Computed values

Calculations on Ge3Si3N8 in R3 with PET-OMat-S (machine-learned potential) yield a C44 of 108.2 GPa, a polycrystalline Poisson's ratio ν (Hill average) of 0.263, a Vickers hardness (empirical model) of 18.39 GPa, a polycrystalline longitudinal sound velocity of 9.078 km s⁻¹, a vt (polycrystal) of 5.144 km s⁻¹ and a Debye temperature ΘD from the average sound velocity of 773.5 K.
With PET-OMat-S (machine-learned potential), we obtain for TiNbC2 in Fd-3m a volume of 10.8 Å³ per atom.
Calculations on monoclinic As1 In2 Sb1 Se1 Te5 in Pm, No. 6 ((001) in-plane biaxial strain of -2%) with PBE+D3(BJ) yield a strain energy of 5.142 meV per atom and a mean biaxial stress (tension positive) of -1.471 GPa.
Calculations on monoclinic manganous bromide (MnBr₂) in C2/m, No. 12 with rev-vdW-DF2 yield an average Mn-site bond length (4 nearest neighbors) of 2.673 Å.
With r²SCAN, we obtain for Pb2ZrTiO6 in P4mm (+2.4% biaxial strain in the (001) plane, other dimensions held) a harmonic mean of the directional hole effective masses of 0.625 m0.
Calculations on trigonal C4 Si3 Ta1 in P3m1, No. 156 (under uniaxial strain of +1.6% in the [112̄0] direction) with PBE yield a near-Fermi-level density of states (DOS, window half-width ≈ 0.4 eV) of 0.151 states/eV per atom.
With PBEsol, we obtain for Ga4Sb3As in P-43m (+2% uniaxial strain along [001]) a volume of 27.3 Å³ per atom.
With PBEsol, we obtain for cubic Bi1 O6 Pb2 Ti1 in Fm3̄m, No. 225 (at 4 GPa) a near-Fermi-level density of states (DOS, window half-width ≈ 0.2 eV) of 0.198 states/eV per atom.
Calculations on orthorhombic zirconium orthogermanate (ZrGeO₄) in Pmn2₁, No. 31 with PBE+U yield a harmonic mean of the directional hole effective masses of 1.827 m0.
Calculations on rhombohedral Ge1 O6 Sn1 Zn2 in R3, No. 146 ((0001) in-plane biaxial strain of -4.5%) with PBE yield a calculated bandgap energy of 1.28 eV.
Calculations on cubic perovskite yttrium monoaluminate with MS2 yield a conduction-band effective mass of 0.46 m0.
With PBE, we obtain for cubic Hg1 O6 Pb2 Te1 in Fm3̄m, No. 225 (remark: without LO-TO splitting) a highest optical phonon frequency at Γ of 698 cm^-1.
Calculations on rhombohedral Al2 P1 Sb1 in R3m, No. 160 (+2.4% [11̄00]/[112̄0] shear strain) with PBEsol (remark: without LO-TO splitting) yield a highest optical phonon frequency at Γ of 418 cm^-1.
With GFN1-xTB (tight binding), we obtain for monoclinic Al1 B3 N4 in Pm, No. 6 (under uniaxial strain of +1% in the [100] direction) a calculated direct gap Eg,dir of 0.904 eV.
With r²SCAN, we obtain for a two-dimensional (2D) nanosheet of Ga1 In3 S1 Se3 (under an in-plane biaxial strain of +1.5%) an average nearest-neighbor distance ⟨dNN⟩ of 2.559 Å, a thickness excluding van der Waals radii of 5.282 Å, a shortest In–neighbor distance in the first coordination shell of 2.590 Å and a distance from In to its farthest first-shell neighbor of 2.779 Å.
With PBEsol, we obtain for tetragonal tungsten silicide (-3% [100] uniaxial strain, lateral dimensions fixed) a near-Fermi-level density of states (DOS, window half-width ≈ 0.2 eV) of 0.100 states/eV per atom, a strain energy of 17.80 meV per atom and a tension-positive uniaxial stress of -14.50 GPa.
Calculations on monoclinic Br4 Cu1 Sb1 in P2/m, No. 10 with MACE-MPA-0+D3(BJ) (machine-learned potential) yield a volume of 28.4 Å³ per atom.
With rev-vdW-DF2, we obtain for rhombohedral Cd1 S2 Sn1 in R3m, No. 160 a calculated direct gap Eg,dir of 0.902 eV.
Calculations on tetragonal rutile tin(IV) oxide with HSEsol yield a calculated direct gap Eg,dir of 2.254 eV. Experimentally, it has a band gap of 3.7 eV (n-type).
With PBE, we obtain for trigonal Co4 Nb1 Ta1 in P3̄m1, No. 164 ((0001) in-plane biaxial strain of +1%) a volume of 12.8 Å³ per atom.
With PBEsol, we obtain for cubic Ag2 Mn1 Sn1 in Fm3̄m, No. 225 (remark: without LO-TO splitting) a highest optical phonon frequency at Γ of 147 cm^-1.
With r²SCAN, we obtain for In2TeS in Fmmm (+3% biaxial strain in the (010) plane, other dimensions held) an average nearest-neighbor distance ⟨dNN⟩ of 2.868 Å, a shortest Te–neighbor distance in the first coordination shell of 2.842 Å and a distance from Te to its farthest first-shell neighbor of 2.842 Å.
Calculations on monoclinic Pb2 S3 Se3 Sn4 in P2/m, No. 10 ((001) in-plane biaxial strain of -1.6%) with PBEsol yield a strain energy of 3.449 meV per atom and a mean biaxial stress (tension positive) of -1.321 GPa.
With LDA, we obtain for Bi2PbSnO6 in R-3 (remark: without LO-TO splitting) a highest optical phonon frequency at Γ of 592 cm^-1.